Q: What does r2SCAN+rVV10 give for an O atom (in CH3O; bonded to C, and to Si of the surface) of reacted SiPh(OMe)3 (split into C8H11O2Si (on O) and CH3O (on Si)) on dried amorphous SiO2, with strained, exposed Si and 1.4 free OH per nm² (coverage 0.69 per nm²) (remark: one small patch, and a learned potential made the glass; the surface is metastable, as it has a lower form; other products may be lower)?
A: The d(O–C) is 1.43 angstrom, the adsorbate–substrate bond distance d(O–Si) is 1.61 angstrom and the height h above the top non-H atom of the adsorbate-free slab is 0.2 angstrom.